ordered InAs0.25P0.75 (P-43m) by r²SCAN => Hill shear modulus 32.92 GPa, VRH Young's modulus 84.60 GPa, formation energy referenced to the F-43m phases of InAs and InP 4.268 meV atom⁻¹, empirical Vickers hardness estimate 4.970 GPa, aggregate compressional wave velocity VP 4.714 km/s
Ge1 Li2 O6 W1 (R-3) by PET-OMAD-S (machine-learned potential) => Hill shear modulus 102.4 GPa, VRH Young's modulus 253.0 GPa, C11 272.9 GPa, C12 53.18 GPa, C13 127.2 GPa, C33 301.6 GPa
LiAl5O8 (Pmna) by MACE-MPA-0 (machine-learned potential) => Hill shear modulus 118.6 GPa, VRH Young's modulus 297.0 GPa
InAlO3 (Cm) by MACE-MPA-0+D3(BJ) (machine-learned potential) => Hill shear modulus 59.57 GPa, VRH Young's modulus 152.9 GPa, highest Gamma-point phonon wavenumber of the calculated cell 750.7 cm^-1, Poisson's ratio (Hill) 0.283, aggregate compressional wave velocity VP 5.927 km/s, S-wave velocity of the polycrystalline material 3.260 km/s
In3Ga2P4As (R3m) by PBE (remark: doubtful) => Hill shear modulus 32.50 GPa, VRH Young's modulus 82.75 GPa, C11 105.6 GPa, C12 41.30 GPa, C13 31.85 GPa, C33 125.6 GPa
Ga1 In3 N3 Sb1 (Pm) by PET-OMat-S (machine-learned potential) => Hill shear modulus 32.27 GPa, VRH Young's modulus 84.35 GPa, highest Gamma-point phonon wavenumber of the calculated cell 586.0 cm^-1
ordered Cd0.8Zn0.2Te (Imm2) by MACE-MPA-0 (machine-learned potential) => Hill shear modulus 13.19 GPa, VRH Young's modulus 35.22 GPa, Poisson's ratio (Hill) 0.335, aggregate compressional wave velocity VP 3.128 km/s, S-wave velocity of the polycrystalline material 1.559 km/s, ΘD (elastic) 158.8 K
Bi1 Sb3 Se2 Te4 (Cm) by PET-MAD-S 1.6+D3(BJ) (machine-learned potential) => Hill shear modulus 17.30 GPa, VRH Young's modulus 43.08 GPa
Bi1 P3 Pt2 (P21) by PET-OMat-S (machine-learned potential) => Hill shear modulus 71.08 GPa, VRH Young's modulus 182.2 GPa, highest Gamma-point phonon wavenumber of the calculated cell 395.4 cm^-1, formation energy referenced to the Pa-3 phases of PtP2 and PtBi2 179.2 meV atom⁻¹, Poisson's ratio (Hill) 0.282, aggregate compressional wave velocity VP 4.734 km/s
Ge2 Mg1 O5 (P-1) by MACE-MPA-0 (machine-learned potential) => Hill shear modulus 78.90 GPa, VRH Young's modulus 198.8 GPa, highest Gamma-point phonon wavenumber of the calculated cell 776.9 cm^-1, Poisson's ratio (Hill) 0.260, aggregate compressional wave velocity VP 7.039 km/s, S-wave velocity of the polycrystalline material 4.008 km/s
Pb1 S1 Se1 Sn1 (R3m) by MACE-MPA-0 (machine-learned potential) => Hill shear modulus 19.28 GPa, VRH Young's modulus 50.61 GPa, C11 71.63 GPa, C12 29.09 GPa, C13 36.56 GPa, C33 58.13 GPa
ordered TiCoSb0.75As0.25 (P-43m) by PBEsol => Hill shear modulus 85.12 GPa, VRH Young's modulus 217.2 GPa, highest Gamma-point phonon wavenumber of the calculated cell 300.4 cm^-1, formation energy referenced to the F-43m phases of TiCoSb and TiCoAs 23.06 meV atom⁻¹, Poisson's ratio (Hill) 0.276, aggregate compressional wave velocity VP 6.027 km/s
Cd1 Hg6 Se2 Te5 (R3m) by MACE-MPA-0 (machine-learned potential) => Hill shear modulus 13.60 GPa, VRH Young's modulus 36.32 GPa, C11 60.26 GPa, C12 27.99 GPa, C13 22.83 GPa, C33 63.92 GPa
ordered InP0.6As0.4 (R3m) by PBEsol => Hill shear modulus 29.32 GPa, VRH Young's modulus 75.79 GPa, C11 106.4 GPa, C12 42.31 GPa, C13 34.20 GPa, C33 113.5 GPa
InAl3N2As2 (Pm) by PET-MAD-S 1.6 (machine-learned potential) => Hill shear modulus 48.60 GPa, VRH Young's modulus 124.5 GPa, highest Gamma-point phonon wavenumber of the calculated cell 678.4 cm^-1, Poisson's ratio (Hill) 0.281, aggregate compressional wave velocity VP 5.963 km/s, S-wave velocity of the polycrystalline material 3.291 km/s
ordered PbTe0.75S0.25 (Pm-3m) by r²SCAN => Hill shear modulus 27.22 GPa, VRH Young's modulus 68.34 GPa, Poisson's ratio (Hill) 0.255, aggregate compressional wave velocity VP 3.248 km/s, S-wave velocity of the polycrystalline material 1.862 km/s, ΘD (elastic) 192.2 K
Ca6SnGeO2 (Fm-3m) by MACE-MPA-0 (machine-learned potential) => Hill shear modulus 45.54 GPa, VRH Young's modulus 109.3 GPa, highest Gamma-point phonon wavenumber of the calculated cell 314.6 cm^-1, formation energy referenced to the Pm-3m phases of Ca3SnO and Ca3GeO 3.299 meV atom⁻¹, Poisson's ratio (Hill) 0.200, aggregate compressional wave velocity VP 5.961 km/s
Hf2Ti2C3N (R3m) by PET-OMAD-S (machine-learned potential) => Hill shear modulus 169.5 GPa, VRH Young's modulus 411.8 GPa, C11 460.6 GPa, C12 128.5 GPa, C13 136.8 GPa, C33 436.9 GPa
Ga4Al2AsP5 (P1) by GFN1-xTB (tight binding) => Hill shear modulus 36.68 GPa, VRH Young's modulus 92.84 GPa, highest Gamma-point phonon wavenumber of the calculated cell 386.8 cm^-1, formation energy referenced to the Cc phases of Ga2AlP3 and Ga2AlAs3 -13.10 meV atom⁻¹, Poisson's ratio (Hill) 0.266, empirical Vickers hardness estimate 5.539 GPa
HfZrN (Pmn21) by PET-OMAD-S (machine-learned potential) => Hill shear modulus 97.42 GPa, VRH Young's modulus 245.0 GPa, Poisson's ratio (Hill) 0.257, aggregate compressional wave velocity VP 5.387 km/s, S-wave velocity of the polycrystalline material 3.079 km/s, ΘD (elastic) 410.5 K
Al1 As4 Ga5 P2 (Pm) by GFN1-xTB (tight binding) => Hill shear modulus 30.98 GPa, VRH Young's modulus 79.25 GPa, Poisson's ratio (Hill) 0.279, empirical Vickers hardness estimate 4.678 GPa
B2 Fe3 Ni1 (Fmm2) by MACE-MPA-0 (machine-learned potential) => Hill shear modulus 128.0 GPa, VRH Young's modulus 322.5 GPa, Poisson's ratio (Hill) 0.260, aggregate compressional wave velocity VP 7.181 km/s, S-wave velocity of the polycrystalline material 4.090 km/s, ΘD (elastic) 651.5 K
Al1 Co1 Rh1 Ti1 (P4mm) by PET-OMat-S (machine-learned potential) => Hill shear modulus 68.09 GPa, VRH Young's modulus 180.4 GPa, C11 239.9 GPa, C12 135.6 GPa, C13 144.4 GPa, C33 216.7 GPa
ordered Sn0.5Si0.5C (P-4m2) by optB88-vdW => Hill shear modulus 126.6 GPa, VRH Young's modulus 300.2 GPa, highest Gamma-point phonon wavenumber of the calculated cell 686.9 cm^-1, formation energy referenced to the F-43m phases of SiC and SnC 123.2 meV atom⁻¹, Poisson's ratio (Hill) 0.185, aggregate compressional wave velocity VP 7.828 km/s
Co1 Ge1 Ir1 Si1 (P21) by SevenNet-l3i5 (machine-learned potential) => Hill shear modulus 45.56 GPa, VRH Young's modulus 125.1 GPa, Poisson's ratio (Hill) 0.373, aggregate compressional wave velocity VP 4.540 km/s, S-wave velocity of the polycrystalline material 2.045 km/s, ΘD (elastic) 289.1 K
Mg6 S5 Se1 (P31m) by PET-MAD-S 1.6 (machine-learned potential) => Hill shear modulus 19.34 GPa, VRH Young's modulus 52.00 GPa, highest Gamma-point phonon wavenumber of the calculated cell 346.9 cm^-1, formation energy referenced to the P63mc phases of MgSe and MgS 1.744 meV atom⁻¹, Poisson's ratio (Hill) 0.345, aggregate compressional wave velocity VP 5.970 km/s
ordered BeSi0.5Ge0.5AsP (P1) by SevenNet-0 (machine-learned potential) => Hill shear modulus 23.17 GPa, VRH Young's modulus 62.48 GPa, highest Gamma-point phonon wavenumber of the calculated cell 490.3 cm^-1
ordered LiTa0.75Nb0.25O3 (R3) by SevenNet-l3i5+D3(BJ) (machine-learned potential) => Hill shear modulus 64.82 GPa, VRH Young's modulus 165.2 GPa, highest Gamma-point phonon wavenumber of the calculated cell 898.4 cm^-1, formation energy referenced to the R3c phases of LiNbO3 and LiTaO3 1.538 meV atom⁻¹, Poisson's ratio (Hill) 0.275, aggregate compressional wave velocity VP 5.596 km/s
Mg3ZnSn2Si2N8 (C2) by PET-MAD-S 1.6 (machine-learned potential) => Hill shear modulus 87.12 GPa, VRH Young's modulus 220.2 GPa, highest Gamma-point phonon wavenumber of the calculated cell 813.1 cm^-1, formation energy referenced to the I-4 phases of Mg2SnSiN4 and Zn2SnSiN4 -1.110 meV atom⁻¹, Poisson's ratio (Hill) 0.264, aggregate compressional wave velocity VP 7.624 km/s
In1 N3 Y2 (Pmmm) by MACE-MPA-0 (machine-learned potential) => Hill shear modulus 97.20 GPa, VRH Young's modulus 239.8 GPa, highest Gamma-point phonon wavenumber of the calculated cell 525.1 cm^-1, Poisson's ratio (Hill) 0.234, aggregate compressional wave velocity VP 6.568 km/s, S-wave velocity of the polycrystalline material 3.873 km/s
ordered Ga0.75Al0.25N (Pm) by GFN1-xTB (tight binding) => Hill shear modulus 51.67 GPa, VRH Young's modulus 131.7 GPa, Poisson's ratio (Hill) 0.275, empirical Vickers hardness estimate 7.802 GPa, aggregate compressional wave velocity VP 5.925 km/s, S-wave velocity of the polycrystalline material 3.303 km/s
ordered NbAs0.5P0.5 (Imm2) by PET-OMAD-S (machine-learned potential) => Hill shear modulus 84.83 GPa, VRH Young's modulus 217.6 GPa, Poisson's ratio (Hill) 0.282, aggregate compressional wave velocity VP 6.154 km/s, S-wave velocity of the polycrystalline material 3.388 km/s, ΘD (elastic) 442.6 K